DFT results

At the RPBE level, near-interface V_O, amorphous SiO2 on 1L MoS2 (2.5 Å into the amorphous SiO2 from interface 1, total charge 0, reaction: among the atoms of Si-Si + a free H atom, a step that breaks S-H and Si-Si and forms Si-O and Si-H) (remark: one path at one site in one model; the start was held apart, and is no minimum; may include a change elsewhere in the stack; not checked against measurements) shows an energy of the initial state relative to the neutral site alone and a free H atom of -0.27 eV.
At the r2SCAN+rVV10 level, near-interface O vacancy in Si4O5N2/Si(001) (4.7 Å into the amorphous Si4O5N2 from interface 1, total charge 0, reaction: among the atoms of Si-Si + a free H atom, a step that forms Si-H) (remark: one path at one site in one model; the start was held apart, and is no minimum; not checked against measurements) shows an energy of the initial state relative to the neutral site alone and a free H atom of -0.21 eV.
According to r2SCAN+rVV10, V_O near the orthorhombic Hf0.5Zr0.5O2(100)/amorphous SiO2 interface (5.0 Å into the amorphous SiO2 from interface 1, total charge 0, reaction: Si-Si + a free H atom → Si• + H-Si, or a bridge of H) (remark: one path at one site in one model; may include a change elsewhere in the stack; the start is hardly a minimum; not checked against measurements) has an energy of the initial state relative to the neutral site alone and a free H atom of -0.15 eV.
At the HSE level, model 2 of the a-HfO2/a-SiO2 interface with a nearby oxygen vacancy (1.2 Å into the amorphous SiO2 from interface 1, total charge 0, reaction: Si-Si + a free H atom → Si• + H-Si, or a bridge of H) (remark: one path at one site in one model; not checked against measurements) shows an energy of the initial state relative to the neutral site alone and a free H atom of 0.01 eV, an energy of the transition state relative to the neutral site alone and a free H atom of 0.13 eV and an energy of the final state relative to the neutral site alone and a free H atom of -0.54 eV.